{"formula": "gas-phase dissociative ionization e⁻ + RuEt(CO)2 → Ru(CO)2⁺ + C2H5 + 2 e⁻", "xc": "PBE0-D3(BJ)//ωB97X-D3(BJ)", "remark": "not checked against measurements", "thermodynamic energy threshold E_thr at 0 K [eV]": 9.99}
{"formula": "gas-phase dissociative ionization e⁻ + Ru(acac)(CO)2 → Ru(acac)(CO) + CO⁺ + 2 e⁻", "case": "acac: acetylacetonato", "xc": "r2SCAN-D4//ωB97X-D3(BJ)", "remark": "not checked against measurements", "thermodynamic energy threshold E_thr at 0 K [eV]": 16.45}
{"formula": "gas-phase dissociative ionization e⁻ + Ru(CO)4(CNMe) → Ru(CO)3(CNMe) + CO⁺ + 2 e⁻", "case": "CNMe: methyl isocyanide", "xc": "r2SCAN-D4//ωB97X-D3(BJ)", "remark": "not checked against measurements", "thermodynamic energy threshold E_thr at 0 K [eV]": 15.33}
{"formula": "dissociative ionization of gaseous SiF2(OSiH3) by electron impact to give SiF2, rearranged SiH3O⁺ and 2 outgoing electrons", "xc": "CCSD(T)//ωB97X-D3(BJ)", "remark": "not checked against measurements", "thermodynamic energy threshold E_thr at 0 K [eV]": 9.83}
{"formula": "the gas-phase dissociative electron attachment e⁻ + Ta(OEt)2 → Ta(OEt)⁻ + OEt", "xc": "B2GP-PLYP-D3(BJ)//ωB97X-D3(BJ)", "remark": "not checked against measurements; a ground state's spin is unsure; a structure keeps a stray imaginary mode", "thermodynamic energy threshold E_thr at 0 K [eV]": 5.39}
{"formula": "loss of I⁻ from IrI(CO) on gas-phase electron attachment to leave neutral Ir(CO)", "xc": "r2SCAN-D4//ωB97X-D3(BJ)", "remark": "not checked against measurements; a ground state's spin is unsure", "thermodynamic energy threshold E_thr at 0 K [eV]": -0.56}
{"formula": "the gas-phase dissociative ionization e⁻ + SeMe(vinyl) → Se(vinyl) + CH3⁺ + 2 e⁻", "xc": "CCSD(T)//ωB97X-D3(BJ)", "remark": "not checked against measurements", "thermodynamic energy threshold E_thr at 0 K [eV]": 12.41}
{"formula": "the gas-phase dissociative ionization e⁻ + ZrEtCl2 → ZrEtCl + Cl⁺ + 2 e⁻", "xc": "B2GP-PLYP-D3(BJ)//ωB97X-D3(BJ)", "remark": "not checked against measurements; a ground state's spin is unsure", "thermodynamic energy threshold E_thr at 0 K [eV]": 18.30}
{"formula": "the gas-phase dissociative electron attachment e⁻ + WCp(CO)2 → W(CO)2⁻ + Cp", "xc": "ωB97M-V//ωB97X-D3(BJ)", "remark": "not checked against measurements; a ground state's spin is unsure; spin-contaminated", "thermodynamic energy threshold E_thr at 0 K [eV]": 3.49}
{"formula": "gas-phase ion-pair formation e⁻ + Si(OH)(OMe)2 → Si(OMe)2⁺ + OH⁻ + e⁻", "xc": "CCSD(T)//ωB97X-D3(BJ)", "remark": "not checked against measurements", "thermodynamic energy threshold E_thr at 0 K [eV]": 10.18}
{"formula": "gas-phase dissociative electron attachment e⁻ + ScCp3 → ScCp2 + Cp⁻", "xc": "ωB97M-V//ωB97X-D3(BJ)", "remark": "not checked against measurements", "thermodynamic energy threshold E_thr at 0 K [eV]": 1.21}
{"formula": "dissociative ionization of gas-phase BH(PH3) by electron impact to give B(PH3)⁺ + H + 2e⁻", "xc": "PBE0-D3(BJ)//ωB97X-D3(BJ)", "remark": "not checked against measurements", "thermodynamic energy threshold E_thr at 0 K [eV]": 11.04}